Calculations on ScTi2W2NiCu3 in I4mm with DFT (r2SCAN) yield a magnetic moment of 0.00 μB per atom.

With DFT (r2SCAN), we obtain for MgLiOF in P4/mmm a magnetic moment of 0.00 μB per atom.

Calculations on Rh3CsO6 in Cm with DFT (r2SCAN) yield an incompressibility of 60 GPa.

Calculations on AlGaBeGeN4 in Pc with DFT (r2SCAN) yield a V/N of 10.0 Å³/atom.

With DFT (r2SCAN), we obtain for Y2ZrN3 in P-3m1 a V/N of 13.6 Å³/atom.

Calculations on NiMg3O4 in Cm with r²SCAN+U yield a formation energy of -2.39 eV per atom.

With r²SCAN+rVV10, we obtain for ScBi2YO8 in C2/c an incompressibility of 140 GPa.

Calculations on alpha-copper(II) nitrate with r²SCAN+U yield a theoretical minimum direct band gap of 2.16 eV.

With DFT (r2SCAN), we obtain for AlNaSe2 in I4/mcm an incompressibility of 32 GPa.

With DFT (r2SCAN), we obtain for Cr2NiTe3 in R-3c an incompressibility of 64 GPa.

Calculations on GaIrFeGe in F-43m with DFT (r2SCAN) yield a calculated density of 11.93 g cm⁻³, an energy above the convex hull of competing phases of 249 meV per atom, an atomisation energy per atom of 4.70 eV per atom and a DOS at the Fermi level of 0.35 per eV per atom.

Calculations on AlSc2ZnCuO6 in P2/m with DFT (r2SCAN) yield a ⟨γ⟩_Wulff of 0.74 J m⁻², a surface area fraction of the dominant form on the equilibrium crystal shape of 52 %, an ECS flatness of 2.05, an equilibrium crystal shape (ECS) elongation of 1, a Wulff shape sphericity Ψ of 0.78 and a formation energy of a 5 nm nanoparticle of -2.775 eV per atom.

With DFT (r2SCAN), we obtain for Ir4Ga8B in I41/acd a shear modulus of elasticity of 85 GPa and a Young's modulus of 220 GPa.

Calculations on Al2BeSiN4 in Pna21 with hybrid DFT (HSE06) yield a theoretical band-gap energy of 6.42 eV.

Calculations on IrBa4O7 in P-1 with hybrid DFT (HSE06) yield a theoretical minimum direct band gap of 2.21 eV.

With DFT (PBEsol), we obtain for Ni2AcAs2(010) surface in Pnma (NM calculation) a work function Φ of 3.91 eV.